Compound; System; Method; Remark; Segregation energy relative to a substitutional site in bulk NiAl (negative = favorable segregation) [eV]
Ni replacing Al at the coincidence interface of NiAl(110) with O-terminated α-quartz SiO₂(0001); substituting on the most compressed Al site, one antisite atom per 1.74 nm², matched at 15:8 surface cells, rotated by 30°, SiO2 strained by 2.9% and 0.8%; DFT-r2SCAN; "not checked against measurements; an idealized interface, with no sites tried inside the SiO2; the partner has distorted"; 1.54